Simulation summary

formula, system, method, remark, calculated band gap Eg (counting any defect levels) [eV]
HfO2 in the orthorhombic Pbcn structure with 12.5% Lu and 12.5% Nb substitution on the cation sublattice, "zero pressure, one Hf24Lu4Nb4O64 SQS", HSE06 on r2SCAN+rVV10 geometries, not checked against measurements, 5.13